Simulation summary

According to SOGGA, AgNiZn₂ (space group P4/mmm) (remark: without LO-TO splitting) has a highest zone-center phonon of 230 cm-1.
At the RPA@r²SCAN level, Ti3Ni (space group P4/mmm) shows a formation energy of -0.2 eV/atom.
At the HSE level, BaAu₂SiTe₃Se (space group Cm) shows a volume of 31 Å³/atom.
At the DFT-LDA level, InAl3N4 (space group P3m1) (+2.4% biaxial strain in the (0001) plane, other dimensions held) shows a theoretical band gap of 1.6 eV.
According to rVV10, Nb₃VSe₁₀ (space group Pm) has a density of 5.016 g/cm³, a mean distance to the nearest neighbour of 2.408 Å, a lattice constant a of 8.251 Å, a lattice constant b of 4.970 Å, a lattice constant c of 9.040 Å and a β of the conventional cell of 91.45 °.
According to r²SCAN, BaEu₄Ca (space group P4/mmm) has a magnetic moment of 5.3 μB/atom.
At the r²SCANh level, RbTaF₆ (space group Fm3̄m) (+2% axial strain in the [111] direction) shows a theoretical smallest direct gap of 8.288 eV.
According to GGA-PBEsol, Na₂Sn₂O₅ (space group C2/m) has a theoretical smallest direct gap of 1.254 eV.
At the vdW-DF-cx level, AlSiCN (space group P3m1) (-2.4% (0001) biaxial strain) shows an energy relative to the unstrained cell of 20.57 meV/atom and a mean in-plane stress, positive in tension of -13.54 GPa.
At the GGA-PBEsol level, LaLi₄In (space group Cmmm) (remark: without LO-TO splitting) shows a highest zone-center phonon of 410 cm-1.
At the HISS level, BaGa₃Al (space group I4mm) shows a density of states within about 0.2 eV of the Fermi level of 0.188 states/eV per atom.
According to GGA-PBEsol, SrRuTeO₆ (space group P312) has a magnetic moment of 0.2 μB/atom.